First-principles data

Nb$_{4}$SiTe$_{4}$ in Pbam / r2SCAN+rVV10 / density of states at the Fermi level: 0.13 per eV per atom
Sc$_{5}$Pd$_{6}$Zn in Immm / DFT (r2SCAN) / density of states at the Fermi level: 0.52 per eV per atom
CaPt$_{2}$Au$_{3}$ in P6/mmm / DFT (r2SCAN) / density of states at the Fermi level: 0.31 per eV per atom
YZr$_{4}$Rh$_{5}$ in P4/mmm / DFT (r2SCAN) / density of states at the Fermi level: 0.72 per eV per atom